First-principles data

PBE0 predicts that TaAlC2 (space group P6_3mc, #186) has a calculated smallest direct gap of 2.542 eV.